With LDA on rescaled PBEsol geometries, we obtain for the (132) surface of Pt in Fm-3m (unreconstructed, vicinal to (111)) (remark: not checked against measurements) a surface energy per unit area of 2.38 J/m2. As measured, Pt (Fm-3m) has a mean surface energy of 2.28 J/m² (polycrystal).